{"formula": "BeHg3S4", "sg": "I-42m", "case": "(100) surface, 8.4 Å film", "xc": "PET-OMat-S (machine-learned potential)", "surface energy [J/m²]": 0.45}
{"formula": "Ca₂Cu₂Sn", "sg": "No. 15", "case": "(100) surface plane, thickness t = 14.1 Å", "xc": "DFT (PBEsol)", "work function [eV]": 2.59}
{"formula": "AuSn₄Sb₂", "sg": "No. 12", "case": "(100) surface plane, thickness t = 5.9 Å", "xc": "DFT (r2SCAN)", "mean distance to the nearest neighbour [Å]": 2.854, "distance between the film's outermost nuclei [Å]": 4.622, "shortest distance between two atoms [Å]": 2.793}
{"formula": "Ba₂As", "sg": "No. 225", "case": "(110) surface plane, thickness t = 16.4 Å", "xc": "hybrid DFT (HSE06)", "calculated band gap [eV]": 0.00}
{"formula": "cubic titanium trialuminide", "case": "Na(Ti), sublattice concentration 1/8", "xc": "DFT (r2SCAN)", "substitution energy [eV]": 1.95}
{"formula": "CrGe₂F₆", "sg": "No. 2", "case": "nanosheet, 1-layer slab", "xc": "rVV10", "mean electron effective mass [electron masses]": 2.70}
{"formula": "SrZn₂Sn₂", "sg": "No. 11", "case": "(100) surface plane, thickness t = 4.7 Å", "xc": "DFT (r2SCAN)", "surface energy [J/m²]": 0.64}
{"formula": "Ag₈In₃", "sg": "No. 12", "case": "(110) surface plane, thickness t = 7.4 Å", "xc": "DFT (r2SCAN)", "work function [eV]": 4.30}